{"formula": "Ag2ZnPtO4", "sg": "P-31m", "xc": "hybrid DFT (HSE06)", "cell volume per atom [Å^3/atom]": 13.0}
{"formula": "Re3CoIr", "sg": "Cmcm", "xc": "DFT (r2SCAN)", "cell volume per atom [Å^3/atom]": 13.7}
{"formula": "Ti3N5", "sg": "P4/nmm", "xc": "DFT (r2SCAN)", "cell volume per atom [Å^3/atom]": 10.9}
{"formula": "LuMgPt2Bi2", "sg": "P-4m2", "xc": "r2SCAN+rVV10", "cell volume per atom [Å^3/atom]": 23.2}
{"formula": "Ag3Pb2Si3P6", "sg": "I-43m", "xc": "r2SCAN+rVV10", "cell volume per atom [Å^3/atom]": 20.4}
{"formula": "Cu3AsO3", "sg": "R3c", "xc": "r2SCAN+U", "cell volume per atom [Å^3/atom]": 14.8}
{"formula": "SrIn2AsP", "sg": "Pnma", "xc": "r2SCAN+rVV10", "cell volume per atom [Å^3/atom]": 27.1}
{"formula": "Ga2Al3SI9", "sg": "P-1", "xc": "DFT (r2SCAN)", "cell volume per atom [Å^3/atom]": 40.1}
{"formula": "GaAl4As5", "sg": "R3m", "xc": "r2SCAN+rVV10", "cell volume per atom [Å^3/atom]": 22.7}
{"formula": "TaReSi4", "sg": "P4/mmm", "xc": "DFT (r2SCAN)", "cell volume per atom [Å^3/atom]": 13.6}
{"formula": "CsPbH3", "sg": "R3m", "xc": "DFT (r2SCAN)", "cell volume per atom [Å^3/atom]": 23.3}
{"formula": "AgZnIn4", "sg": "I422", "xc": "DFT (r2SCAN)", "cell volume per atom [Å^3/atom]": 22.1}